DFT results

Compound	Case	Method	Remark	Result
bare (110) surface of rutile SnO2	C atom (in C2H3O2; bonded to 3 H and C) of reacted acetic acid (split into C2H3O2 (on Sn) and H (on O)), surface coverage 0.78 nm⁻²	r2SCAN on r2SCAN+rVV10 geometries	other products may be lower	atoms-in-molecules (AIM) charge on C in the ground state -0.05 e; net Bader charge of the core-ionized carbon atom, core-hole charge included -1.10 e; change in adsorbate Bader electron population from the ground state to the core-hole state (overestimates electron transfer) 0.17
unpassivated diamond (100) 2×1 with symmetric dimers	surface C atom (bonded to 3 C, and to O of the adsorbate; 0.1 Å above the adsorbate-free surface's top heavy atom; one of 2 alike) beside reacted acetic acid (split into C2H3O2 (on C) and H (on C)), surface coverage 0.99 nm⁻²	r2SCAN on r2SCAN+rVV10 geometries	other products may be lower	atoms-in-molecules (AIM) charge on C in the ground state 0.47 e; net Bader charge of the core-ionized carbon atom, core-hole charge included -0.51 e; peak-to-peak variation of the initial-state carbon 1s shift among like atoms 0.23 eV